Q: What does r2SCAN ΔSCF on r2SCAN+rVV10 geometries give for a surface O atom (bonded to H and Si, and to Ge of the adsorbate; donating an H bond to O; level with the adsorbate-free surface's top heavy atom) beside intact adsorbed GeF4 on (101) surface of α-cristobalite SiO2 with a single-silanol density of 4.9 nm⁻² (surface coverage 0.61 nm⁻²) (remark: its lab check passed, but had no case like this; at best metastable, as a reacted form is lower)?
A: The core-level O 1s binding energy (from the vacuum level of the adsorbate-free surface, calibrated to one measured line) is 539.58 eV, the core-level O 1s binding-energy shift (relative to the substrate's own line) is 1.61 eV, the initial-state part of the O 1s shift (relative to the substrate's own line) is 1.35 eV and the final-state (screening) part of the O 1s shift (relative to the substrate's own line) is 0.26 eV.

Task: estimate the HSE06 ΔSCF on r2SCAN+rVV10 geometries result for an O atom (in a molecule with no bond to the surface; bonded to C; accepting an H bond from O) of intact adsorbed CF3COOH on amorphous Al2O3 with 7.2 OH groups/nm² (surface coverage 0.90 nm⁻²) (remark: its lab check passed, but had no case like this; one small patch, and a learned potential made the glass; the surface is metastable, as it has a lower form; at best metastable, as a reacted form is lower).
Answer: core-level O 1s binding energy (from the vacuum level of the adsorbate-free surface, calibrated to one measured line) 537.72 eV and core-level O 1s binding-energy shift (relative to the substrate's own line) 1.73 eV

Task: estimate the r2SCAN ΔSCF on r2SCAN+rVV10 geometries result for a surface O atom (bonded to Ti; accepting an H bond from N, accepting 2 H bonds from O; 0.3 Å below the adsorbate-free surface's top heavy atom) beside reacted SiMe3(NMe2) (turned into C5H16NSi (with H from the slab, with no bond to the surface)) on (001)-oriented anatase TiO2 after surface hydroxylation (4.7 × 10¹⁴ terminal OH groups/cm²) (surface coverage 0.78 nm⁻²) (remark: its lab check passed, but had no case like this; the real surface's full reconstruction is left out; other products may be lower).
Answer: core-level O 1s binding energy (from the vacuum level of the adsorbate-free surface, calibrated to one measured line) 535.35 eV, core-level O 1s binding-energy shift (relative to the substrate's own line) -0.30 eV, initial-state part of the O 1s shift (relative to the substrate's own line) -0.58 eV and final-state (screening) part of the O 1s shift (relative to the substrate's own line) 0.28 eV

Q: What does LAK ΔSCF on r2SCAN geometries give for an O atom (bonded to 2 W at 2.15 to 2.16 Å and 2 Hf at 2.21 to 2.35 Å; 1.6 Å into the amorphous HfO2 from the electrode's outer plane) in a stack of amorphous HfO2 capacitor with W(110) electrodes and 6.2 excess O atoms per nm² (remark: atoms' shifts narrowly missed their lab check; one small model of the interface; the stack has a lower, rebuilt form; the oxide's binding energies are probably too high)?
A: The core-level O 1s binding energy (from the Fermi level, calibrated to one measured line) is 530.65 eV.

Task: estimate the PBEsol ΔSCF on r2SCAN+rVV10 geometries result for a surface O atom (bonded to Zr, and to Zr of the adsorbate; accepting an H bond from O; 0.3 Å above the adsorbate-free surface's top heavy atom) beside the adsorbed product of the step O-H* + Zr(NEtMe)4 → O-Zr(NEtMe)3* + HNEtMe on OH-terminated m-ZrO2(-111) (4.5 bridging OH nm⁻²) (surface coverage 0.75 nm⁻²) (remark: its lab check passed, but had no case like this; the product may have lower forms).
Answer: core-level O 1s binding energy (from the vacuum level of the adsorbate-free surface, calibrated to one measured line) 534.51 eV and core-level O 1s binding-energy shift (relative to the substrate's own line) -0.31 eV

Task: estimate the PBEsol ΔSCF on r2SCAN geometries result for an O atom (bonded to 4 Hf at 2.05 to 2.22 Å; 2.6 Å from the defect's centre; 4.5 Å into the monoclinic HfO2(010) from the electrode's outer plane) at interstitial O (2.0 Å into the monoclinic HfO2(010) from the electrode's outer plane) in a stack of O-enriched TiN(001)/monoclinic HfO2(010)/TiN(001) heterostructure (O excess of 3.7 nm⁻²) (remark: atoms' shifts narrowly missed their lab check; one small model of the interface; includes a wider rearrangement of the stack; the oxide's binding energies are probably too high).
Answer: core-level O 1s binding energy (from the Fermi level, calibrated to one measured line) 531.36 eV

Q: What does r2SCAN ΔSCF on r2SCAN+rVV10 geometries give for an O atom (in C5MoO5; bonded to C, and to Mo of the surface; O-C 1.25 Å, O-surface Mo 2.17 Å) of reacted Mo(CO)6 (split into C5MoO5 (on Mo and O) and CO (on Mo)) on Mo(110)-(2×1) with 0.5 ML of O in threefold hollow sites (surface coverage 0.89 nm⁻²) (remark: its lab check passed, but had no case like this; other products may be lower)?
A: The core-level O 1s binding energy (from the Fermi level, calibrated to one measured line) is 530.92 eV.

Q: What does RPBE ΔSCF on r2SCAN+rVV10 geometries give for an O atom (bonded to 2 O) of intact adsorbed O3 on (0001) face of ruthenium with 25% of its hcp hollows filled by oxygen in a 2×2 superstructure (surface coverage 0.99 nm⁻²) (remark: at best metastable, as a reacted form is lower)?
A: The core-level O 1s binding energy (from the Fermi level, calibrated to one measured line) is 532.24 eV.

Q: What does PBEsol ΔSCF on r2SCAN+rVV10 geometries give for an O atom (in CO; bonded to C) of reacted Co(CO)3(NO) (split into C2CoNO3 (on Co and Si) and CO (on Co)) on bare CoSi2(111), ending in a Si-Co-Si trilayer (coverage 0.91 per nm²) (remark: its lab check passed, but had no case like this; other products may be lower)?
A: The core-level O 1s binding energy (from the Fermi level, calibrated to one measured line) is 532.05 eV.

Q: What does HSE06 ΔSCF on r2SCAN+rVV10 geometries give for a surface O atom (bonded to 2 H and Si; donating an H bond to O; level with the adsorbate-free surface's top heavy atom) beside reacted HBr (split into Br (with no bond to the surface) and H (on O)) on Si(100)-2×1 surface saturated with H–Si–Si–OH dimers, all oriented the same way within a row (surface coverage 0.85 nm⁻²) (remark: its lab check passed, but had no case like this; other products may be lower)?
A: The core-level O 1s binding energy (from the vacuum level of the adsorbate-free surface, calibrated to one measured line) is 538.20 eV.

Q: What does PBEsol ΔSCF on r2SCAN+rVV10 geometries give for a surface O atom (bonded to H and Ga, and to Si of the adsorbate; donating an H bond to O; 0.2 Å above the adsorbate-free surface's top heavy atom) beside intact adsorbed trisilylamine on amorphous InGaZnO4 with 6.9 OH groups/nm² (surface coverage 0.86 nm⁻²) (remark: its lab check passed, but had no case like this; one small patch, and a learned potential made the glass; the surface is metastable, as it has a lower form; at best metastable, as a reacted form is lower)?
A: The core-level O 1s binding energy (from the vacuum level of the adsorbate-free surface, calibrated to one measured line) is 536.87 eV and the core-level O 1s binding-energy shift (relative to the substrate's own line) is 2.23 eV.

Task: estimate the HSE06 ΔSCF on r2SCAN+rVV10 geometries result for an O atom (bonded to H and C, and to Hf of the surface) of intact adsorbed CF3COOH on amorphous HfO2 with 6.7 OH groups/nm² (surface coverage 0.84 nm⁻²) (remark: its lab check passed, but had no case like this; one small patch, and a learned potential made the glass; at best metastable, as a reacted form is lower; a bond of the surface opens).
Answer: core-level O 1s binding energy (from the vacuum level of the adsorbate-free surface, calibrated to one measured line) 537.66 eV and core-level O 1s binding-energy shift (relative to the substrate's own line) 3.31 eV